DFT results

- Ti₂CN in R3̄m, No. 166, O atom occupying a C lattice site, 25% O: DFT (r2SCAN) density of states within about 0.4 eV of the Fermi level 0.337 states/eV per atom
- anti-Ruddlesden-Popper Sr₄Sb₂O: DFT (PBEsol) hole mass (harmonic mean over directions) 0.262 m_e, shear modulus (Hill average) 30.15 GPa, Young's modulus (Hill average) 73.98 GPa, elastic constant C11 94.77 GPa, elastic constant C12 21.10 GPa